According to GW (G0W0@PBE), ordered W₀.₅Mo₀.₅Te₂ in P6̄m2 has a calculated smallest valence-to-conduction band gap at the same k-point of 1.318 eV.
At the vdW-DF-C09 level, Ge5HfN8 in Pm shows a calculated smallest valence-to-conduction band gap at the same k-point of 1.384 eV.